DFT results

Formula, Symmetry, Case, Method, Remark, Result
clean (10-10) facet of Ru, -, "MoO2Cl2 adsorbed, supercell area of 0.92 nm²", RPBE//r2SCAN+rVV10, not checked against measurements; its electronic state is in doubt; r2SCAN+rVV10's magnetism here may be an artefact, molecular adsorption energy (negative if bound) -2.33 eV
CH3Cl/Rh(111), -, -, detailed balance with unit sticking on r2SCAN+rVV10//rev-vdW-DF2, the same calculation in rev-vdW-DF2 missed its lab check on binding energies; the slab's lower magnetic state isn't used, log10 of the desorption rate constant in s⁻¹ at 200 °C 7.6; log10 of the desorption rate constant in s⁻¹ at 300 °C 8.8; log10 of the desorption rate constant in s⁻¹ at 400 °C 9.7
low quartz (silica), -, "Al_Si defect, ground-state structure at each charge state q", DD-r2SCAN, not checked against measurements, "relaxation volume of the defect with charge -1, electron chemical potential at the VBM 9.9 Å3; ΔV_rel (q = -1, EF = EC) -10.8 Å3; dΔE_f/dε for (001) in-plane biaxial strain (positive in tension), q = -1, εF = 0 at the VBM -47 meV/%; strain sensitivity of the defect formation energy under [100] uniaxial tensile stress, signed minimum over orientations (q = -1, Fermi level at VBM) -29 meV/%; max. dE_f/dε over orientations (uniaxial stress ∥ [100], tensile ε > 0, q = -1, EF = E_VBM) -3 meV/%"
amorphous InGaZnO4 of low density (5.24 g/cm³), -, "Zn atom (bonded to 4 O at 1.92 to 2.22 Å), defect-free, quenched sample 2", HSE06 on r2SCAN geometries, "such values missed their lab check; a learned potential made the glass; the sign means little, as η is near 1", zinc-67 quadrupolar coupling C_Q 28.4 MHz
t-hafnium oxide, -, Ti_i defect, DD-RSH-CAM, a lower state may be missing; less sure for a partly filled d or f shell; this method missed its lab check, (+4/+3) charge transition level above the VBM 3.93 eV; (+4/+3) charge transition level below the CBM 3.39 eV; (+3/+2) charge transition level above the VBM 4.40 eV; (+3/+2) charge transition level below the CBM 2.92 eV; (+2/+1) charge transition level above the VBM 5.29 eV; (+2/+1) charge transition level below the CBM 2.02 eV
α-Al2O3, R-3c, "F on O's site next to F on O's site, in its lowest form at each charge", hybrid DFT (HSE06), not checked against measurements, "ε(0/-2) − E_VBM at ΔV/V = -1.5% (hydrostatic) 7.791 eV; ε(0/-2) − E_VBM at ΔV/V = +1.5% (hydrostatic) 7.693 eV; Fermi level above EV at which the stable charge state changes between 0 and -2, with -2% biaxial strain in the (001) plane 7.702 eV; thermodynamic transition level (0/-2) relative to the valence band maximum, uniaxial stress along [100] giving -1% strain, energetically preferred orientation 7.720 eV; thermodynamic transition level (0/-2) relative to the valence band maximum, uniaxial stress along [100] giving +1% strain, energetically preferred orientation 7.664 eV"
gas-phase dissociative electron attachment e⁻ + InMeBr → InBr + CH3⁻, -, -, ωB97M-V//ωB97X-D3(BJ), not checked against measurements, thermochemical onset at 0 K 0.58 eV
a-In–Ga–Zn–O with cation ratio In:Ga:Zn = 1:2:1, -, "In atom (neighbours O at 2.10, 2.14, 2.16 and 2.17 Å; nearest metal Ga at 2.98 Å; 1.85 Å from the defect) at an O vacancy (charge +1; the missing O was bonded to 1 In and 2 Ga; nearest metals Ga at 1.7 Å, In at 1.8 Å, Ga at 2.8 Å, Zn at 3.3 Å and Ga at 3.4 Å)", LAK on r2SCAN geometries, a learned potential made the glass; this form is never the stable one in HSE06, s-projected atomic spin population (PAW sphere) 0.078 electrons; on-site p spin magnetisation within the PAW radius 0.064 electrons; atomic d spin population ρd within the PAW radius 0.006 electrons